When CaZnSeS in #156 is calculated with HSE06, the computed minimum direct band gap is 2.60 eV, the computed band gap including spin-orbit coupling is 2.47 eV, the density ρ is 3.30 g/cm3 and the energy relative to competing phases is 195 meV per atom. We ran r2SCAN on the (114) surface of CuIn3Sb2Te2 in #115 (remark: on (114), nearest to In and Te) and found that its energy barrier for dissociating gaseous H2 on the surface (r²SCAN) is 1.19 eV, its r2SCAN transition-state energy for H2 dissociation is 1.19 eV and its final-state energy for H2 dissociation onto adjacent sites (r2SCAN) is 0.70 eV. We ran r2SCAN on Li4Pr3Sn4 in #71 and found that its incompressibility is 51 GPa. When a neutral N vacancy in Sc2Hf3N4 in #164 is calculated with r2SCAN, the total magnetic moment change ΔM upon vacancy formation is 0.00 Bohr magnetons. We ran r2SCAN+rVV10 on Lu2Ni2Al in Immm and found that its density ρ is 9.50 g/cm3, its energy relative to competing phases is -22 meV per atom, its atomization energy per atom is 5.13 eV/atom and its total density of states (TDOS) at EF is 0.52 per eV per atom. When the (011) surface of SmCu6In6 in #71 is calculated with r2SCAN, the work function Φ is 4.25 eV. We ran r2SCAN on Hf2Ta2C3 in #166 and found that its ΔHf is -0.92 eV/atom. We ran r2SCAN on the (0001) surface of Co5Al in #189 and found that its H2O adsorption energy (r2SCAN) is -0.51 eV, its NH3 adsorption energy (r2SCAN) is -0.85 eV and its adsorption energy of H2O relative to that of NH3 at the r²SCAN level is 0.343 eV. We ran r2SCAN on Cu4Si in #87 and found that its density ρ is 8.11 g/cm3, its energy relative to competing phases is 32 meV per atom, its atomization energy per atom is 4.10 eV/atom and its total density of states (TDOS) at EF is 0.25 per eV per atom. Measurements on Cu4Si (phase not stated) find a density of 7.53 g/cm³. When Hf4TiN4 in #87 is calculated with r2SCAN+rVV10 (remark: the magnetic order is undecided), the net spin moment is 0.03 μ_B/atom. When the (11-1) surface of Gd24Ga7BO48 in #8 is calculated with r2SCAN (remark: may be polar), the surface formation energy is 1.31 J/m2. When FeMoO4Cl in #129 is calculated with r2SCAN+U+rVV10, the net spin moment is 0.00 μ_B/atom. We ran r2SCAN on ScNi4Sb2 in #136 and found that its ΔHf is -0.37 eV/atom. We ran r2SCAN on Li17RhTa18O36 in #164 and found that its volume per atom is 9.7 Å³/atom. We ran r2SCAN on LaAuSb in P63/mmc and found that its density ρ is 9.34 g/cm3, its energy relative to competing phases is 3 meV per atom, its atomization energy per atom is 4.42 eV/atom and its total density of states (TDOS) at EF is 0.04 per eV per atom. When interstitial N in FeAl3Si2 in Pbcn is calculated with r2SCAN, the binding energy of a single interstitial N atom is 0.91 eV, the relaxation volume Ω_rel of an interstitial nitrogen atom is 4.6 Å^3 and the net cell magnetic moment change ΔM for one added N atom is 0.00 Bohr magnetons.